First-principles data

BiN$_{3}$Pu$_{4}$ (space group Pm$\bar{3}$m)
functional: DFT (r2SCAN)
formation energy: -0.48 eV/atom

FeHf$_{3}$ (space group Cmcm)
functional: DFT (r2SCAN)
formation energy: -0.01 eV/atom

GeIr$_{3}$ (space group Pm$\bar{3}$m)
functional: DFT-PBEsol
volume: 14.2 Å³/atom

YAl3O6 (space group R-3)
functional: DFT-PBEsol
bulk modulus: 178 GPa

Mg$_{2}$Ni$_{3}$Si Laves phase
functional: hybrid DFT (HSE06)
computed band gap: 0.00 eV

ordered In$_{0.6}$Al$_{0.4}$As$_{0.2}$Sb$_{0.8}$ (space group C2)
functional: sX-LDA
computed smallest direct gap: 0.552 eV
median energy of the optical transitions: 3.287 eV

BaAuZn2Pb (space group I4mm)
functional: DFT (r2SCAN)
density: 8.926 g/cm³
mean distance to the nearest neighbour: 2.854 Å
lattice constant a: 4.702 Å
lattice constant c: 11.31 Å
mean distance from the Pb site to its 5 nearest neighbours: 2.849 Å

PdRhV$_{2}$ (space group P4/mmm)
functional: PET-OMat-S (machine-learned potential)
remark: without LO-TO splitting
highest zone-center phonon: 290 cm-1

AgCNO (space group Cm)
functional: r2SCAN+D3(BJ)
volume: 13.8 Å³/atom

AmBr2 (space group P21/c)
functional: BLYP+U
magnetic moment: 2.33 μB/atom

AlCoPtTa (space group F$\bar{4}$3m)
functional: MACE-MPA-0 (machine-learned potential)
elastic constant C11: 172.0 GPa
elastic constant C12: 252.8 GPa
elastic constant C44: 20.94 GPa

AlZn2SbO6 (space group R3)
functional: MACE-MPA-0 (machine-learned potential)
remark: without LO-TO splitting
highest zone-center phonon: 690 cm-1

AlB$_{4}$N$_{5}$ (space group I$\bar{4}$), +3% [001] uniaxial strain, lateral dimensions fixed
functional: TPSS
hole mass (harmonic mean over directions): 0.595 m_e
energy relative to the unstrained cell: 10.90 meV/atom
uniaxial stress, positive in tension: 17.52 GPa

Rh4NiMn5 (space group P3m1)
functional: DFT (r2SCAN)
magnetic moment: 2.09 μB/atom

SrPbSn2O6 (space group P42/mcm)
functional: DFT (r2SCAN)
electron effective mass: 0.45 m_e

MgYNO (space group Pca21)
functional: SevenNet-0 (machine-learned potential)
remark: without LO-TO splitting
highest zone-center phonon: 551 cm-1

GaS$_{2}$ (space group P$\bar{1}$)
functional: BEEF-vdW
volume: 25.6 Å³/atom

Al$_{2}$Se$_{3}$ (space group Pna2$_{1}$)
functional: DD-r2SCANH
onset of strong absorption (10 per μm): 3.268 eV
reflectance at 589 nm: 23.00 %
refractive index at 589 nm: 2.843
extinction coefficient at 589 nm: 0.001
refractive index at 193 nm: 2.727
extinction coefficient at 193 nm: 2.105

BiLaO$_{6}$Sc$_{2}$ (space group Pmn2$_{1}$)
functional: MACE-MPA-0 (machine-learned potential)
elastic Debye temperature: 456.5 K

C$_{5}$H$_{6}$N$_{2}$O$_{4}$ (space group P$\bar{1}$), at a pressure of 3 GPa
functional: r2SCAN+D3(BJ)
remark: doubtful
electron effective mass: 2.48 m_e

TiSi3O8 (space group P2/m)
functional: revTPSS
hole mass (harmonic mean over directions): 1.567 m_e

AuAg6 (space group R-3m), at 5 GPa
functional: DFT (r2SCAN)
volume: 16.8 Å³/atom

Al$_{5}$Rh$_{4}$Ti (space group P4/mmm), (001) biaxial strain, ε$_{∥}$ = -2.25%, ε$_{⊥}$ = 0
functional: WC
density of states within about 0.2 eV of the Fermi level: 0.320 states/eV per atom

Mn$_{2}$PdTa$_{3}$ (space group P4/mmm)
functional: DFT (r2SCAN)
remark: doubtful: it includes the strain energy of another functional's geometry
formation energy: -0.11 eV/atom

AlB3P4 (space group R3m)
functional: hybrid DFT (HSE06)
computed smallest direct gap: 2.210 eV

InLu$_{2}$Pt$_{2}$ (space group P4/mbm), using the Y$_{2}$Pt$_{2}$In cell parameters
functional: SevenNet-0 (machine-learned potential)
shear modulus (Hill average): 22.58 GPa
Young's modulus (Hill average): 62.04 GPa
elastic constant C11: 105.7 GPa
elastic constant C12: 72.16 GPa
elastic constant C13: 69.76 GPa
elastic constant C33: 101.4 GPa

Cd$_{3}$Hg$_{3}$S$_{2}$Te$_{4}$ (space group Pm)
functional: PET-OMat-S+D3(BJ) (machine-learned potential)
formation energy: -0.26 eV/atom

O$_{8}$Sb$_{2}$Sr$_{3}$ (space group R$\bar{3}$m), under biaxial strain of +1% in the (0001) plane
functional: DFT (r2SCAN)
volume: 16.1 Å³/atom

AlCu$_{4}$Sc$_{5}$ (space group P4/mmm)
functional: hybrid DFT (HSE06)
formation energy: -0.33 eV/atom

CrGaMgO$_{4}$ (space group Imma)
functional: DFT-PBEsol
remark: not the ground state
onset of strong absorption (10 per μm): 4.210 eV
reflectance at 589 nm: 15.50 %
refractive index at 589 nm: 2.287
extinction coefficient at 589 nm: 0.149
refractive index at 193 nm: 1.988
extinction coefficient at 193 nm: 1.309

AlB2-type NbB2 (space group P6/mmm), +3.6% biaxial strain in the (10-10) plane
functional: PBEsol+DMFT
largest lasting moment of a d shell in the paramagnet: 0.054 μB
largest instantaneous moment of a d shell: 1.683 μB
mass enhancement of the quasiparticles: 1.075

hcp Ar (space group P6$_{3}$/mmc)
functional: SCAN
electron effective mass: 0.61 m_e
experimental value: Ar (solid, Fm-3m): electron mass 0.45 m_e (from Wannier series of CH3I impurity, impurity exciton spectra)